First-principles data

At the r²SCAN level, HfTaC2 in P4/mmm (1 + 1 superlattice) shows an E_form of -0.96 eV per atom.
At the LDA level, KNaTe in P4/nmm, No. 129 (remark: doubtful: it includes the strain energy of another functional's geometry) shows an E_form of -1.01 eV per atom.
At the r²SCAN level, AlAs shows an E_form of -0.64 eV per atom. In the lab, it shows a formation enthalpy of -120 kJ/mol.
According to SevenNet-l3i5 (machine-learned potential), Cu3La2AlO6 in C2/m has an E_form of -2.15 eV per atom.